Calculated properties

Within r2SCAN, CsAg(NO3)2 [C2/m] is found to have a formation energy per atom of -0.7 eV/atom.
Within r2SCAN, PbSi7P10 [P1] is found to have a formation energy per atom of -0.2 eV/atom.
Ba3CeMn2O9 [P-3m1] was studied in r2SCAN+U, where its formation energy per atom equals -2.8 eV/atom.
YCo4Ge2 [P42/mnm] was studied in r2SCAN, where its formation energy per atom equals -0.3 eV/atom.